formula & space group & case & method & result \\
\hline
PdNi₃ & Cmmm, No. 65 & - & DFT-PBEsol & cell length a 5.069 Å; b-axis lattice constant 7.099 Å; unit-cell edge length c 2.572 Å; mass per unit volume 10.14 g/cc; average distance from each atom to its closest neighbor 2.532 Å \\
IrCo₂Cu₂Al₁₀ & P4mm, No. 99 & - & DFT-PBEsol & cell length a 4.174 Å; unit-cell edge length c 13.40 Å; mass per unit volume 5.030 g/cc; average distance from each atom to its closest neighbor 2.462 Å; shortest bond length from Cu to its first coordination sphere 2.485 Å; first-shell Cu bond distance (max.) 2.746 Å \\
Ti3Pt3Ge2Si & P3m1 & -0.5% biaxial strain in the (0001) plane & DFT-PBE & cell length a 4.191 Å; unit-cell edge length c 10.37 Å; mass per unit volume 9.499 g/cc; average distance from each atom to its closest neighbor 2.558 Å; shortest bond length from Pt to its first coordination sphere 2.528 Å; first-shell Pt bond distance (max.) 2.626 Å \\
VMoC & P3m1, No. 156 & - & DFT-PBE & cell length a 2.982 Å; unit-cell edge length c 4.576 Å; mass per unit volume 7.485 g/cc; average distance from each atom to its closest neighbor 2.056 Å; shortest bond length from V to its first coordination sphere 2.028 Å; first-shell V bond distance (max.) 2.028 Å \\